{"compound": "La2IrSi3", "space_group": "No. 70", "system": "neutral La vacancy (V_La), under lanthanum-rich conditions", "method": "r2SCAN+rVV10", "formation energy [eV]": 5.19}
{"compound": "CsZr4N5", "space_group": "No. 160", "method": "r2SCAN+rVV10", "formation energy [eV/atom]": -1.71}
{"compound": "Mn2Os3Si(100) slab", "space_group": "No. 139", "method": "r2SCAN", "surface energy [J/m2]": 2.68}
{"compound": "Ba2CaO2I2", "space_group": "No. 139", "method": "r2SCAN+rVV10", "density [g/cm³]": 5.32, "energy above competing phases [meV/atom]": 70, "cohesive energy [eV/atom]": 4.84}
{"compound": "Hf3Ga2B4", "space_group": "No. 187", "method": "r2SCAN", "volume [Å³/atom]": 13.2}
{"compound": "NaY7Ag2Si6As4", "space_group": "No. 8", "method": "a learned potential, on a structure that the potential relaxed and DFT didn't", "volume by a learned potential, on a structure that it relaxed and DFT didn't [Å³ per atom]": 21.62, "formation energy by a learned potential, on a structure that it relaxed and DFT didn't [eV per atom]": -0.939, "energy above rivals by a learned potential, on a structure that it relaxed and DFT didn't [meV per atom]": 67}
{"compound": "Mg2GeSe3", "space_group": "No. 164", "method": "r2SCAN", "electronic permittivity by r2SCAN": 9.44}
{"compound": "Na6MgAl4SnO12", "space_group": "C2", "method": "r2SCAN", "volume [Å³/atom]": 10.0}